Calculated properties

r²SCAN+rVV10 run on hydroxylated (101) face of α-cristobalite SiO2 with 4.9 OH nm⁻² present as single silanols, loss peak (mostly the O-H stretch of hydrogen-bonded OH bonded to Si and Ta) in the infrared difference spectrum (after less before, reacting groups only, field normal to the surface, 20 cm-1 line width) of the step Ta-O-H* + HfCl4 → Ta-O-HfCl3* + HCl (earlier: TaCl5 binds at O-H and loses Cl as HCl, then H2O replaces the grafted group's Cl with OH, releasing HCl (four times)), 1.6 nm² per periodic cell (remark: not checked against measurements; the product may have lower forms) finished: equivalent single-line IR intensity of the bleach (peak-height basis, per cell) = 120 km/mol
r²SCAN+rVV10 run on Ru(0001) (clean), loss peak (mostly the symmetric C-H stretch of CH3 bonded to O) in the infrared difference spectrum (after less before, reacting groups only, field normal to the surface, 20 cm-1 line width) of the step OMe* → H2C=O* + H* (earlier: OMe is adsorbed alone), 1.0 nm² per periodic cell (remark: not checked against measurements; the product may have lower forms) finished: equivalent single-line IR intensity of the bleach (peak-height basis, per cell) = 22 km/mol
r²SCAN+rVV10 run on amorphous HfO2 surface model (OH coverage = 6.7 nm⁻²), loss peak (mostly the O-H stretch of hydrogen-bonded OH bonded to two Hf) in the infrared difference spectrum (after less before, reacting groups only, field normal to the surface, 20 cm-1 line width) of the step O-H* + HfCl4 → O-HfCl3* + HCl, 1.2 nm² per periodic cell (remark: not checked against measurements; one small patch, and a learned potential made the glass; the product may have lower forms) finished: equivalent single-line IR intensity of the bleach (peak-height basis, per cell) = 9.8 km/mol